Simulation summary

Calculations on the (11-20) face of Y4RuCu2Zn (R-3m, No. 166) (7.3 Å slab) with DFT-PBEsol yield a workfunction of 3.39 eV. Calculations on the (010) face of AuCoS2 (P2/c, No. 13) (16.6 Å slab) with vdW-DF3-opt1 yield a workfunction of 5.31 eV. With DFT-PBEsol, we obtain for the (001) face of FePd5Cu6 (Immm, No. 71) (11.5 Å slab) a workfunction of 5.01 eV. Calculations on the (110) face of TiRuPtAl (P4mm, No. 99) (11.1 Å slab) with r²SCAN+D3(BJ) yield a workfunction of 4.57 eV. Calculations on the (10-10) face of Sc2S (P63/mmc, No. 194) (11.9 Å slab) with DFT-HSE06 yield a workfunction of 2.78 eV. With DFT-r2SCAN, we obtain for the (11-20) surface of Au2AgInSb (P3m1) (6.4 Å film) a workfunction of 4.56 eV. Calculations on the (100) face of ZrInAl2 (I-4m2, No. 119) (4.0 Å slab) with DFT-HSE06 yield a workfunction of 4.13 eV. With MS0, we obtain for a 2D sheet of HfZrS2Te2 (P2/m, No. 10) (3L) (remark: doubtful) a workfunction of 5.09 eV.